Computed values

At the MS0 level, SrAg4Zn in P3m1 shows a mean density of states in a window of roughly ±0.4 eV centred on EF of 0.388 states/eV per atom.

According to vdW-DF2, the (010) surface of ScAuSnS2Se in Cmcm (21.0 Å film) has a theoretical Eg (direct) of 1.312 eV.

According to DFT-HSE06, lanthanum at the yttrium position (La_Y) in YSc2Pd4Zn in R-3m (1 in every 4 substituted) (remark: doubtful: it includes the strain energy of another functional's geometry) has a substitution energy E_sub of 0.5 eV.

At the DFT-HSE06 level, Hf2Mo3Si in P63/mmc shows a mean density of states in a window of roughly ±0.4 eV centred on EF of 0.581 states/eV per atom.

According to r²SCAN+D3(BJ), P substituting for S (site 2 of 3) in Ge2S3Se in Cm (16.7% P) has an a-axis length of 11.18 angstrom, a b lattice parameter of 5.932 angstrom, a unit cell dimension c of 5.311 angstrom, a mean dopant–neighbour distance over the 2 closest atoms of 2.315 angstrom and a per-atom volume change ΔV/V0 of -2.354 %.

According to MS0, phosphorus at the selenium position (P_Se) (site 5 of 5) in Ga8Te3Se5 in P3m1 (20% P substitution) has a theoretical electronic gap between occupied and empty levels of 0.000 eV.

According to r²SCAN+SOC, TiTaAl4 in Cmcm has a theoretical electronic band gap of 0.0 eV.

At the BEEF-vdW level, Zn substituting for Ni in NiAu3 in C2/m (1 in 8) shows a mean density of states in a window of roughly ±0.4 eV centred on EF of 0.613 states/eV per atom.

At the mBEEF level, Cr substituting for V in V2AlC MAX phase in P63/mmc (1 in 16) shows a mean density of states in a window of roughly ±0.4 eV centred on EF of 0.563 states/eV per atom.

At the DFT-r2SCAN level, a neutral missing ruthenium atom (v_Ru) in Nb3Ru in Pm-3n (supercell of 32 atoms) shows a mean density of states in a window of roughly ±0.4 eV centred on EF of 0.806 states/eV per atom.

At the DFT-r2SCAN level, the (010) surface of SrPtIn in Pnma (6.8 Å film) shows an average nearest-neighbor distance of 2.850 angstrom, a z_max − z_min of the slab's atomic positions of 4.565 angstrom and a minimum distance between any two atoms of 2.734 angstrom.

According to MEAM (force field), the (100) surface of TiNi8 in I4/mmm (14.9 Å film) has a surface energy σ of 2.0 J/m².

According to DFT (LDA), silicon at the aluminum position (Si_Al) in Ni5Al2Ge in C2/m (1 in every 8 substituted) (remark: doubtful: it includes the strain energy of another functional's geometry) has a substitution energy E_sub of 0.1 eV.

According to sX-LDA, the (010) surface of MgZnS2 in Pmc21 (6.8 Å film) has a theoretical Eg (direct) of 3.596 eV.

At the vdW-DF-cx level, the (10-11) face of Ta2N in P-31m (13.4 Å thick film) shows a mean density of states in a window of roughly ±0.2 eV centred on EF of 0.539 states/eV per atom.

At the DFT-HSE06 level, chlorine at the fluorine position (Cl_F) (5-fold site) in FrRbMnF5 in Pmmm (1 in every 20 substituted) shows a theoretical widest gap in the density of states around EF of 3.653 eV, a theoretical electronic gap between occupied and empty levels of 3.653 eV, a M_tot per cell of 0.000 μ_B and a max. atomic spin moment ms of 3.454 μ_B.